crystal; space group; method; remark; formation energy [eV per atom]
HfTa2NbC4; P4/mmm; HSE06; doubtful: it includes the strain energy of another functional's geometry; -0.8